Computed values

Formula & Space group & Functional & Remark & Energy of mixing from SnCu and SnAu in the P63/mmc structure [meV/atom] \\
\hline
trigonal AuCuSn2 & No. 164 & DFT (PBE) & doubtful: the cell and its end members may not have kept one structure & -13.90 \\